Computed values

a regular Zn-O bond near the interface of amorphous HfO2 on amorphous InGaZnO4 (0.4 Å into the amorphous HfO2 from interface 1, total charge 0, reaction: Zn-O + H2 → Zn-H + H-O) was studied in r2SCAN (remark: one path at one site in one model; the reactants have a lower arrangement; the products have a lower arrangement; only H's modes are counted; not checked against measurements), where its ΔZPE of the forward barrier for H equals -0.106 eV, its zero-point correction to the forward migration or reaction barrier for ²H equals -0.075 eV, its ZPE(transition state) − ZPE(final state) for hydrogen equals -0.150 eV, its zero-point energy correction to the reverse barrier for deuterium equals -0.106 eV, its ΔZPE of reaction for H equals 0.044 eV and its ΔE_ZPE (reaction, D) equals 0.031 eV.
Within r2SCAN, Si-doped polar orthorhombic (Pca2_1) Hf0.5Zr0.5O2 with Si on 6.25% of the cation sites and uncompensated vacancies on 1.56% of the O sites (zero external stress, one Hf15Zr15Si2O63 SQS supercell, one domain, index 1 for the long axis and 3 for the polar axis, pointing along P relative to fluorite) (remark: not checked against measurements; the polar phase is strongly distorted) is found to have a substrate-clamped piezoelectric response d33,f along c of -6.71 pm/V.